Computed values

Mg2B24C (space group P-4n2)
functional: r²SCAN
static dielectric constant: 10.2

BiMnS2Br (space group #12)
functional: r²SCAN
mean phonon frequency (Bi): 75 cm-1
mean phonon frequency (Mn): 129 cm-1
mean phonon frequency (S): 225 cm-1
mean phonon frequency (Br): 98 cm-1

potassium gold antimonide K3Au3Sb2 (space group #166)
functional: r2SCAN+rVV10
highest phonon frequency: 198 cm-1
highest longitudinal phonon frequency at gamma: 198 cm-1
mean phonon frequency: 92 cm-1
Debye temperature of the mean phonon frequency: 176 K
widest phonon gap: 6 cm-1
zero point energy: 17.1 meV/atom

strontium zinc palladium oxide Sr3ZnPdO6 (space group #167), T/K = 300
functional: r²SCAN
cubic forces at classical thermal displacements percent of harmonic: 15
four phonon percent of heat carrying phonons scattering: 11
tunnelling percent of conductivity: 24

calcium copper selenite (space group #15), T/K = 600
functional: r²SCAN
median speed (heat carriers along the best direction): 1.9 km/s
median lifetime (heat carriers along the best direction): 1.9 ps

potassium metazirconate (space group #62)
functional: r²SCAN
highest polar longitudinal frequency: 759 cm-1

zinc tin selenide Zn2SnSe4 (space group #121)
functional: r2SCAN+rVV10 and r2SCAN
largest longitudinal e: 0.16 C/m²
largest longitudinal d: 2.4 pC/N
largest shear d: 5.3 pC/N
size of hydrostatic d: 0.0 pC/N
largest longitudinal g: 26.9 mV m/N
largest thickness coupling k2: 0.3 %

nickel platinum hafnium oxide NiPtHfO6 (space group #102), T/K = 600
functional: r2SCAN+U
frequency below which heat is carried (50%): 58 cm-1
frequency below which heat is carried (90%): 170 cm-1

Ca2ZrTiSi2O10 (space group #2), T/K = 600
functional: r²SCAN
frequency below which heat is carried (50%): 117 cm-1
frequency below which heat is carried (90%): 650 cm-1

In3AsSe3 (space group #31), T/K = 300
functional: r2SCAN+rVV10
lattice thermal conductivity within one 100 nm grain (a): 3.3 W/(m K)
lattice thermal conductivity within one 100 nm grain (b): 0.88 W/(m K)
lattice thermal conductivity within one 100 nm grain (c): 1.2 W/(m K)

Li3VO4·8H2O (space group #1)
functional: r2SCAN+rVV10 and r2SCAN
remark: signs depend on the cell's orientation
piezoelectric strain coefficient (d11): 1.2 pC/N
piezoelectric strain coefficient (d12): 0.3 pC/N
piezoelectric strain coefficient (d13): 1.3 pC/N
piezoelectric strain coefficient (d14): -1.5 pC/N
piezoelectric strain coefficient (d15): -8.2 pC/N
piezoelectric strain coefficient (d16): -2.5 pC/N

Cd4ZnO5 (space group R3m), holes
functional: r2SCAN with spin–orbit coupling
remark: The undoped crystal's own electrons and holes change the coefficient by 10 μV/K or more up to 10¹⁹ per cm³ at 300 K, up to 10²⁰ at 600 K and up to 10²⁰ at 900 K, and the second set's often at heavier doping and lower temperature too. Those values, of which some even have their sign reversed, hang on the gap, and on giving electrons and holes the same relaxation time. r2SCAN usually makes a gap too narrow. HSE06 gives these bands a gap of 1.08 eV
Seebeck coefficient at 900 K (doping 1e+18 per cm³): -106 μV/K
Seebeck coefficient at 900 K (doping 1e+19 per cm³): -96 μV/K
Seebeck coefficient at 900 K (doping 1e+20 per cm³): 108 μV/K
Seebeck coefficient at 900 K (doping 1e+21 per cm³): 214 μV/K

ZnInGaTe2Se2 (space group #5)
functional: r2SCAN and r2SCAN+rVV10
electronic permittivity: 7.80
ionic permittivity: 3.09
refractive index: 2.79
birefringence: 0.055
reflectance below the gap: 0.223
electronic polarisability: 33.4 Å³ per formula unit

ZnGaCrO4 (space group Imma), at 300 K
functional: r2SCAN+U
cubic forces at classical thermal displacements percent of harmonic: 15
four phonon percent of heat carrying phonons scattering: 3
tunnelling percent of conductivity: 1

rubidium magnesium hydride Rb4Mg3H10 (space group #64), electrons
functional: HSE06 with spin–orbit coupling
Seebeck coefficient at 900 K (doping 1e+18 per cm³): -659 μV/K
Seebeck coefficient at 900 K (doping 1e+19 per cm³): -461 μV/K
Seebeck coefficient at 900 K (doping 1e+20 per cm³): -269 μV/K
Seebeck coefficient at 900 K (doping 1e+21 per cm³): -100 μV/K

Li6O(PO4)Br (space group #216)
functional: r²SCAN
remark: without LO-TO splitting
highest zone-center phonon: 1033 cm⁻¹

BaPtAs (space group P213)
functional: r2SCAN+rVV10
rms displacement along one axis at 298 K (Ba): 0.104 Å
rms displacement along one axis at 298 K (Pt): 0.100 Å
rms displacement along one axis at 298 K (As): 0.101 Å

zinc gallium selenide Zn3Ga2Se6 (space group #146), T/K = 600
functional: r²SCAN
median free path (heat carriers): 64 nm
median speed (heat carriers): 2.1 km/s
median lifetime (heat carriers): 26 ps

SrMg2Au intermetallic (space group #63)
functional: r²SCAN
rms displacement along one axis at 298 K (Sr): 0.116 Å
rms displacement along one axis at 298 K (Mg): 0.119 Å
rms displacement along one axis at 298 K (Au): 0.109 Å

LaMgON (space group #29)
functional: r²SCAN
strongest Raman line: 291 cm-1
strongest Raman line percent of area: 13
strongest Raman line efficiency: 160 ×10⁻⁹ per cm per sr
total Raman efficiency: 1200 ×10⁻⁹ per cm per sr
mean electronic permittivity: 5.25

strontium calcium copper oxide Sr3CaCu2O6 (space group #8), T/K = 300
functional: r²SCAN
frequency below which heat is carried in 100 nm grains (50%): 89 cm-1
frequency below which heat is carried in 100 nm grains (90%): 226 cm-1

scandium sesquiselenide (space group #71)
functional: r²SCAN
rms displacement at 298 K (Sc, a): 0.085 Å
rms displacement at 298 K (Sc, b): 0.092 Å
rms displacement at 298 K (Sc, c): 0.099 Å
rms displacement at 298 K (Se, a): 0.084 Å
rms displacement at 298 K (Se, b): 0.109 Å
rms displacement at 298 K (Se, c): 0.095 Å

huntite-type erbium aluminium borate, electrons
functional: r2SCAN with spin–orbit coupling
Seebeck coefficient at 300 K (doping 1e+18 per cm³): -699 μV/K
Seebeck coefficient at 300 K (doping 1e+19 per cm³): -501 μV/K
Seebeck coefficient at 300 K (doping 1e+20 per cm³): -305 μV/K
Seebeck coefficient at 300 K (doping 1e+21 per cm³): -122 μV/K

magnesium mercury telluride Mg3HgTe4 (space group #215)
functional: r2SCAN+rVV10
highest phonon frequency: 285 cm-1
highest longitudinal phonon frequency at gamma: 285 cm-1
mean phonon frequency: 141 cm-1
Debye temperature of the mean phonon frequency: 271 K
widest phonon gap: 99 cm-1
zero point energy: 26.3 meV/atom